Compound & Case & Functional & Remark & Harmonic vibrational frequency of the O-H stretch [cm-1] & d_O-H [Å] & net atomic charge of H from Bader analysis [e] \\
\hline
H interstitial in amorphous InGaZnO4 (cooling rate 270 K/ps) & charge -1, as a hydroxyl whose O is bonded to Ga at 1.86 Å, with the next O 1.82 Å from H & DFT-r2SCAN & a learned potential made the glass; this method's wavenumbers just missed their lab check & 3518 & 0.974 & 0.56 \\